DFT results

Compound  System  Functional  Remark  Transition-state energy of a proton's move on adsorption (relative to the separated reactants) [eV]
a-HfO2 (6.7 OH/nm²)  reaction MoOCl4 → MoOCl3* + Cl*, 1.19 nm² supercell  optB88-vdW//r²SCAN+rVV10  r2SCAN+rVV10 missed its lab check on barriers; a lower path may exist; a proton moves first, over the path's highest saddle; one patch of a glass that a learned potential made  -0.47